Simulation summary

We ran DFT (PBEsol) on Ca2HfTiO6 (space group #87) (+0.8% [100] uniaxial strain) and found that its volume per atom is 11.9 Å³ per atom.